With DFT (r2SCAN), we obtain for the (10-14) surface plane of Ta4C3 (R3m, No. 160) a surface energy σ of 2.75 J m⁻².
With DFT (PBEsol), we obtain for the (001) surface plane of Sc8As4S3 (C2/m, No. 12) a surface energy σ of 0.73 J m⁻².